Simulation summary

Formula & Space group & Method & rms displacement u$_{rms}$ of Fe along [100] at T = 298 K [Å] & rms displacement of Fe along the b axis at 298 K [Å] & rms thermal displacement of Fe atoms parallel to c at 298 K [Å] & rms displacement u$_{rms}$ of I along [100] at T = 298 K [Å] & rms displacement of I along the b axis at 298 K [Å] & rms thermal displacement of I atoms parallel to c at 298 K [Å] \\
\hline
FeI$_2$ & C2/m & r²SCAN+U+rVV10 & 0.124 & 0.129 & 0.174 & 0.123 & 0.130 & 0.152 \\